{"compound": "C30H16CuN6O2", "space_group": "P-1", "method": "HSE", "theoretical lowest direct bandgap [eV]": 0.55}